[derived from DFT (r²SCAN)] AgCuGa2Se4 (space group I-4): Eg (r2SCAN starting point of G0W0) = 0.57 eV